Calculated properties

We ran PBE on ordered Ga$_{0.5}$Al$_{1.5}$O$_{3}$ (space group Cm) and found that its lattice parameter a is 12.05 Å, its cell parameter along the b axis is 2.966 Å, its c is 5.731 Å, its calculated density is 4.125 g/cm3, its mean nearest-neighbour distance is 1.832 Å and its conventional-cell β is 104.1 deg.

We ran PBEsol on ordered Ge$_{0.5}$Si$_{0.5}$O$_{2}$ (space group P2$_{1}$2$_{1}$2) and found that its lattice parameter a is 4.198 Å, its cell parameter along the b axis is 4.645 Å, its c is 5.205 Å, its calculated density is 5.389 g/cm3, its mean nearest-neighbour distance is 1.807 Å and its shortest O–neighbor distance in the first coordination shell is 1.780 Å.

When TiNiZn$_{2}$ (space group Fm-3m) is calculated with PBEsol, the lattice parameter a is 5.921 Å, the calculated density is 7.592 g/cm3 and the mean nearest-neighbour distance is 2.564 Å.

We ran PBEsol on Cs$_{2}$Ni$_{3}$P$_{2}$Br$_{2}$ (space group Fmm2) (at 2 GPa) and found that its lattice parameter a is 6.021 Å, its cell parameter along the b axis is 13.46 Å, its c is 10.45 Å, its calculated density is 5.203 g/cm3, its mean nearest-neighbour distance is 2.500 Å and its average distance from the Br site to its 3 nearest neighbors is 2.422 Å.